| Crystal | Symmetry | Case | Method | Result |
|---|---|---|---|---|
| rhombohedral Y2Mn3Ni | R-3m | spin polarisation off | r2SCAN | cell volume per atom 15.3 Å^3/atom |
| Bi2RuO5 | R-3m | - | r2SCAN+rVV10 | density ρ 9.73 g cm⁻³; signed distance to the hull of all other phases (positive above) 225 meV/atom; atomization energy per atom 4.33 eV/atom; DOS(E_F) 0.07 per eV per atom |